Calculations on an ordered monolayer of the aminosilane C15H35NOSi (O-H* + R-SiMe2(NMe2) → O-SiMe2R* + HNMe2, R = 11-hydroxyundecyl) on hydroxyl-covered (0001) plane of α-phase Al2O3 with 15.3 × 10¹⁴ bridging OH groups per cm² (coverage 3.41 molecules nm⁻², 2 per surface cell) with rev-vdW-DF2 (remark: this kind of calculation missed its lab check; such changes were mostly too negative) yield a change in work function on coating (the step in the vacuum level, with no band bending) of 0.09 eV.
Calculations on an ordered monolayer of the phosphonic acid C12H11O3P (R-PO(OH)2 → RPO3H* + ½ H2, R = biphenyl-4-yl) on (111) face of bare rhodium (coverage 3.22 molecules nm⁻², 1 per surface cell) with rev-vdW-DF2 (remark: this kind of calculation missed its lab check; such changes were mostly too negative) yield a change in work function on coating of -1.35 eV.
Calculations on an ordered monolayer of the phosphonic acid C12H24F3O3P (R-PO(OH)2 → RPO3H* + ½ H2, R = 12,12,12-trifluorododecyl) on (111) face of bare aluminum (coverage 3.63 molecules nm⁻², 1 per surface cell) with optB88-vdW on rev-vdW-DF2 geometries (remark: this kind of calculation missed its lab check; such changes were mostly too negative; noisy by about 0.05 eV; a thicker slab binds a little more weakly) yield a change in work function on coating of -0.83 eV.
With r2SCAN+rVV10 on rev-vdW-DF2 geometries, we obtain for an ordered monolayer of the alcohol C8H18O (R-OH → RO* + H*, R = octyl, H* on a surface anion) on bare hexagonal La2O3(0001) (2.99 molecules per nm², 2 per cell) (remark: this kind of calculation missed its lab check; such changes were mostly too negative; includes a rearrangement of the surface) a change in work function on coating (the step in the vacuum level, with no band bending) of -1.06 eV.
With BEEF-vdW on rev-vdW-DF2 geometries, we obtain for an ordered monolayer of the phosphonic acid C4H11O3P (R-PO(OH)2 → RPO3H* + ½ H2, R = butyl) on bare TiC(100) (3.57 molecules per nm², 1 per cell) (remark: this kind of calculation missed its lab check; such changes were mostly too negative) a change in work function on coating of -0.05 eV.
With BEEF-vdW on rev-vdW-DF2 geometries, we obtain for an ordered monolayer of the carboxylic acid C8H8O2 (R-COOH → RCOO* + ½ H2, R = benzyl) on bare Ru(0001) (3.17 molecules per nm², 1 per cell) (remark: this kind of calculation missed its lab check; such changes were mostly too negative) a change in work function on coating of -1.14 eV.
With optB88-vdW on rev-vdW-DF2 geometries, we obtain for an ordered monolayer of the phosphonic acid C4H11O3P (R-PO(OH)2 → RPO3H* + H*, R = butyl, H* on a surface anion) on bare tetragonal SrTiO3(001), SrO-ended (3.3 molecules per nm², 1 per cell) (remark: this kind of calculation missed its lab check; such changes were mostly too negative; protons moved, so the layer isn't quite the equation's product) a change in work function on coating (the step in the vacuum level, with no band bending) of 2.74 eV.
With r2SCAN+rVV10 on rev-vdW-DF2 geometries, we obtain for an ordered monolayer of the carboxylic acid C9H18O2 (R-COOH → RCOO* + ½ H2, R = octyl) on (110) face of bare copper (coverage 4.46 molecules nm⁻², 2 per surface cell) (remark: this kind of calculation missed its lab check; such changes were mostly too negative; a thicker slab binds a little more weakly) a change in work function on coating of -0.30 eV.
With optB88-vdW on rev-vdW-DF2 geometries, we obtain for an ordered monolayer of the carboxylic acid C5H10O2 (R-COOH → RCOO* + ½ H2, R = butyl) on uncoated W2N(001) in the tetragonal β-Mo2N structure type (coverage 3.64 molecules nm⁻², 2 per surface cell) (remark: this kind of calculation missed its lab check; such changes were mostly too negative; noisy by about 0.05 eV) a change in work function on coating of -1.41 eV.
Calculations on an ordered monolayer of the phosphonic acid C18H39O3P (R-PO(OH)2 → RPO3* + H2, R = octadecyl) on (111) face of bare gold (coverage 3.92 molecules nm⁻², 2 per surface cell) with BEEF-vdW on rev-vdW-DF2 geometries (remark: this kind of calculation missed its lab check; such changes were mostly too negative; without the herringbone reconstruction) yield a change in work function on coating of 0.33 eV.
Calculations on an ordered monolayer of the alkyne C20H38 (R-C≡CH → RCC* + ½ H2, R = octadecyl) on (110) face of bare tantalum (coverage 3.72 molecules nm⁻², 2 per surface cell) with optB88-vdW on rev-vdW-DF2 geometries (remark: this kind of calculation missed its lab check; such changes were mostly too negative; noisy by about 0.05 eV) yield a change in work function on coating of -0.96 eV.
Calculations on an ordered monolayer of the phosphonic acid C8H19O3P (R-PO(OH)2 → RPO3H* + H*, R = octyl, H* on a surface anion) on uncovered (110) surface of GeO2 with the rutile structure (coverage 4.2 molecules nm⁻², 3 per surface cell) with BEEF-vdW on rev-vdW-DF2 geometries (remark: this kind of calculation missed its lab check; sensitive to the slab's thickness; such changes were mostly too negative; not every molecule is bonded to the surface; a proton has passed between the heads, so the equation gives their average form) yield a change in work function on coating (the step in the vacuum level, with no band bending) of -2.34 eV.
Calculations on an ordered monolayer of the phosphonic acid C4H11O3P (R-PO(OH)2 → RPO3H* + ½ H2, R = butyl) on bare θ-TaN(0001), ending in Ta (3.84 molecules per nm², 2 per cell) with r2SCAN+rVV10 on rev-vdW-DF2 geometries (remark: this kind of calculation missed its lab check; such changes were mostly too negative; a head's P has sunk onto the metal, so it's no plain phosphonate; a proton has passed between the heads, so the equation gives their average form) yield a change in work function on coating of -2.25 eV.
With r2SCAN+rVV10 on rev-vdW-DF2 geometries, we obtain for an ordered monolayer of the aminosilane C11H19NSi (O-H* + R-SiMe2(NMe2) → O-SiMe2R* + HNMe2, R = benzyl) on α-quartz SiO2(0001) with a surface concentration of geminal silanols of 9.7 × 10¹⁴ cm⁻² (coverage 1.95 molecules nm⁻², 2 per surface cell) (remark: this kind of calculation missed its lab check; such changes were mostly too negative) a change in work function on coating (the step in the vacuum level, with no band bending) of -0.66 eV.
Calculations on an ordered monolayer of the sulfonic acid C12H26O3S (R-SO3H → RSO3* + ½ H2, R = dodecyl) on bare RuAl(110) surface (coverage 3.99 molecules nm⁻², 1 per surface cell) with rev-vdW-DF2 (remark: this kind of calculation missed its lab check; r2SCAN+rVV10's magnetism here may be an artefact; such changes were mostly too negative) yield a change in work function on coating of -2.50 eV.
With rev-vdW-DF2, we obtain for an ordered monolayer of the phosphonic acid C11H26NO3P (R-PO(OH)2 → RPO3H* + ½ H2, R = 11-aminoundecyl) on (110) face of bare molybdenum (coverage 4.09 molecules nm⁻², 2 per surface cell) (remark: this kind of calculation missed its lab check; such changes were mostly too negative) a change in work function on coating of -2.91 eV.
Calculations on an ordered monolayer of the amine C12H27N (R-NH2 → RNH2*, R = dodecyl) on bare RuO2(110) surface (coverage 3.4 molecules nm⁻², 2 per surface cell) with BEEF-vdW on rev-vdW-DF2 geometries (remark: this kind of calculation missed its lab check; r2SCAN+rVV10's magnetism here may be an artefact; such changes were mostly too negative; without spin, though the layer may be magnetic) yield a change in work function on coating of -1.87 eV.
Calculations on an ordered monolayer of the amine C12H27N (R-NH2 → RNH2*, R = dodecyl) on (110) face of bare niobium (coverage 4.34 molecules nm⁻², 1 per surface cell) with optB88-vdW on rev-vdW-DF2 geometries (remark: this kind of calculation missed its lab check; such changes were mostly too negative; noisy by about 0.05 eV) yield a change in work function on coating of -2.62 eV.
With r2SCAN+rVV10 on rev-vdW-DF2 geometries, we obtain for an ordered monolayer of the carboxylic acid C8H8O2 (R-COOH → RCOO* + H*, R = benzyl, H* on a surface anion) on pristine m-ZrO2(-111) (coverage 4.51 molecules nm⁻², 2 per surface cell) (remark: this kind of calculation missed its lab check; such changes were mostly too negative) a change in work function on coating (the step in the vacuum level, with no band bending) of -0.72 eV.
With optB88-vdW on rev-vdW-DF2 geometries, we obtain for an ordered monolayer of the silanetriol C10H7F17O3Si (O-H* + R-Si(OH)3 → O-Si(OH)2R* + H2O, R = 1H,1H,2H,2H-perfluorodecyl) on hydroxylated wurtzite ZnO(0001), with 5.6 bridging OH per nm² (coverage 2.77 molecules nm⁻², 1 per surface cell) (remark: this kind of calculation missed its lab check; the polar slab has an unscreened field; such changes were mostly too negative; the silanes aren't cross-linked; protons moved, so the layer isn't quite the equation's product; includes a rearrangement of the surface) a change in work function on coating (the step in the vacuum level, with no band bending) of 3.23 eV.
Calculations on an ordered monolayer of the thiol C11H24S (R-SH → RS* + H*, R = undecyl, H* on a surface anion) on uncovered (110) surface of TiO2 with the rutile structure (coverage 5.23 molecules nm⁻², 2 per surface cell) with BEEF-vdW on rev-vdW-DF2 geometries (remark: this kind of calculation missed its lab check; sensitive to the slab's thickness; such changes were mostly too negative; not every molecule is bonded to the surface; protons moved, so the layer isn't quite the equation's product) yield a change in work function on coating (the step in the vacuum level, with no band bending) of -0.91 eV.
With r2SCAN+rVV10 on rev-vdW-DF2 geometries, we obtain for an ordered monolayer of the carboxylic acid C12H25NO2 (R-COOH → RCOO* + H*, R = 11-aminoundecyl, H* on a surface anion) on bare GaN(10-10) surface (coverage 4.06 molecules nm⁻², 2 per surface cell) (remark: this kind of calculation missed its lab check; such changes were mostly too negative) a change in work function on coating (the step in the vacuum level, with no band bending) of -0.82 eV.
With BEEF-vdW on rev-vdW-DF2 geometries, we obtain for an ordered monolayer of the alkyne C14H26 (C-H* + R-C≡CH → C-CH=CHR*, R = dodecyl) on diamond(111) surface whose top C atoms each carry one H (coverage 4.56 molecules nm⁻², 1 per surface cell) (remark: this kind of calculation missed its lab check; such changes were mostly too negative) a change in work function on coating (the step in the vacuum level, with no band bending) of -0.41 eV.
Calculations on an ordered monolayer of the amine C4H11N (R-NH2 → RNH2*, R = butyl) on bare MgO(100) (3.79 molecules per nm², 1 per cell) with BEEF-vdW on rev-vdW-DF2 geometries (remark: this kind of calculation missed its lab check; such changes were mostly too negative) yield a change in work function on coating (the step in the vacuum level, with no band bending) of -1.58 eV.
With optB88-vdW on rev-vdW-DF2 geometries, we obtain for an ordered monolayer of the phosphonic acid C4H11O3P (R-PO(OH)2 → RPO3H* + ½ H2, R = butyl) on (111) face of bare platinum (coverage 5 molecules nm⁻², 1 per surface cell) (remark: this kind of calculation missed its lab check; such changes were mostly too negative; noisy by about 0.05 eV; includes a rearrangement of the surface) a change in work function on coating of -2.28 eV.
With optB88-vdW on rev-vdW-DF2 geometries, we obtain for an ordered monolayer of the carboxylic acid C12H24O3 (R-COOH → RCOO* + ½ H2, R = 11-hydroxyundecyl) on bare TiN(100) (3.74 molecules per nm², 1 per cell) (remark: this kind of calculation missed its lab check; such changes were mostly too negative; noisy by about 0.05 eV) a change in work function on coating of 0.66 eV.
Calculations on an ordered monolayer of the alkene C8H7F9 (Si-H* + R-CH=CH2 → Si-CH2CH2R*, R = 1H,1H,2H,2H-perfluorohexyl) on H-terminated Si(111) (one H per surface Si atom) (coverage 2.61 molecules nm⁻², 1 per surface cell) with rev-vdW-DF2 (remark: this kind of calculation missed its lab check; such changes were mostly too negative) yield a change in work function on coating (the step in the vacuum level, with no band bending) of 0.00 eV.
Calculations on an ordered monolayer of the thiol C4H10S (R-SH → RS* + ½ H2, R = butyl) on bare ZrN(100) surface (coverage 3.18 molecules nm⁻², 1 per surface cell) with rev-vdW-DF2 (remark: this kind of calculation missed its lab check; such changes were mostly too negative) yield a change in work function on coating of 0.76 eV.
Calculations on an ordered monolayer of the alkyne C6H10 (R-C≡CH → RCC* + ½ H2, R = butyl) on (111) face of bare silver (coverage 5.56 molecules nm⁻², 2 per surface cell) with r2SCAN+rVV10 on rev-vdW-DF2 geometries (remark: this kind of calculation missed its lab check; such changes were mostly too negative) yield a change in work function on coating of -1.75 eV.
Calculations on an ordered monolayer of the alcohol C4H10O (R-OH → RO* + ½ H2, R = butyl) on bare Ni(111) (4.81 molecules per nm², 1 per cell) with optB88-vdW on rev-vdW-DF2 geometries (remark: this kind of calculation missed its lab check; such changes were mostly too negative; noisy by about 0.05 eV) yield a change in work function on coating of -2.18 eV.
With rev-vdW-DF2, we obtain for an ordered monolayer of the carboxylic acid C5H10O2 (R-COOH → RCOO* + ½ H2, R = butyl) on bare WC(0001), ending in W (coverage 4.55 molecules nm⁻², 1 per surface cell) (remark: this kind of calculation missed its lab check; such changes were mostly too negative; a carboxylate has bent over, and binds through its carbon too) a change in work function on coating of -0.72 eV.
With optB88-vdW on rev-vdW-DF2 geometries, we obtain for an ordered monolayer of the phosphonic acid C12H27O3P (R-PO(OH)2 → RPO3H* + ½ H2, R = dodecyl) on (0001) face of bare rhenium (coverage 4.36 molecules nm⁻², 2 per surface cell) (remark: this kind of calculation missed its lab check; such changes were mostly too negative; noisy by about 0.05 eV) a change in work function on coating of -2.56 eV.